r2SCAN meta-GGA gives Br solute atom at the [1-10]-axis Σ3 symmetric tilt CSL boundary on the (111) plane of bcc Mo (one impurity atom per 0.69 nm²) (remark: not checked against measurements) a surface segregation energy from a substitutional site in bulk Mo, solute left at its as-cleaved site (negative if bound) of -6.09 eV.